1. Cd2Zn3O5 (#119), In(Zn) (site 2 of 2), 16.7% In: DFT-PBEsol (remark: doubtful) c-axis length 24.13 Å
2. Ta2NbC3 (#164), (10-10) face, 5.4 Å film: DFT-PBE (remark: doubtful: it includes the strain energy of another functional's geometry) surface energy γ 3.41 J/m²